compound, space group, method, static dielectric constant
strontium lutetium sulfide SrLu2S4, #227, r2SCAN meta-GGA, 11.7